Formula & System & Theory & Remark & Result \\
\hline
baddeleyite-type hafnium oxide & complex of an interstitial copper atom and substitutional nitrogen on the oxygen site (Cu$_{i}$–N$_{O}$), charge -1, spin 1/2, on the O site with 4 Hf at a mean 2.20 Å, about C1 symmetry, nucleus: Hf with 7 O at 2.07 to 2.29 Å and 1 Cu at 2.68 Å, 2.68 Å from the atom with the most spin & DD-PBE0 on HSE06 geometries & this charge is never the stable one & local spin population from Voronoi analysis 0.164 electrons \\
4H-silicon carbide & complex of a silicon monovacancy and substitutional vanadium on the silicon site, 4H polytype, charge -2, spin 1/2, on the hexagonal site of Si and the quasi-cubic site of Si, about C1 symmetry, nucleus: Si with 4 C at 1.83 to 1.91 Å, 1.83 Å from the atom with the most spin, the lower in isotropic coupling's size of 2 such & DFT-HSE06 & the ground state is unsure & local spin population from Voronoi analysis 0.005 electrons; spin-up minus spin-down s occupation in the atom's PAW sphere -0.003 electrons; local p-channel spin population (PAW-sphere projection) -0.008 electrons; atomic d spin population ρ$_d$ (PAW sphere) 0.009 electrons \\